First-principles data

When interstitial C next to interstitial H in 4H-SiC in P63mc (net spin 1 μB at charge 0 and 0 μB at charge -1, in a metastable form at charge -1) is calculated with hybrid DFT (HSE06), the configuration coordinate displacement ΔQ for the 0/-1 transition is 0.60 amu^½ Å and the largest atom displacement on changing charge state, 0/-1 is 0.05 Å. When Mn on Zr's site in monoclinic ZrO2 in P21/c (net spin 4 μB at charge -1 and 5 μB at charge -2) is calculated with hybrid DFT (HSE06), the configuration coordinate displacement ΔQ for the -1/-2 transition is 2.83 amu^½ Å and the largest atom displacement on changing charge state, -1/-2 is 0.25 Å. We ran hybrid DFT (HSE06) on Ga interstitial near the amorphous Al2O3/amorphous InGa3Zn2O8 interface (6.8 Å into the amorphous InGa3Zn2O8 from interface 1, bonded to 4 O at charge +3, bonded to 1 In + 3 O at charge +1) (remark: one site in one model; one charge is only metastable; the glass itself may hold the carrier; not converged with the cell's size; this method missed its lab check; includes rebonding) and found that its configuration coordinate displacement ΔQ for the +3/+1 transition is 17.5 amu^½ Å. When Ti-site W (WTi) in rutile (TiO2) (spin state with total moment 1 μB for defect charge +1 and 2 μB for defect charge 0) is calculated with HISS (remark: depends on the cell's size), the configuration coordinate displacement ΔQ for the +1/0 transition is 1.51 amu^½ Å and the largest atom displacement on changing charge state, +1/0 is 0.12 Å.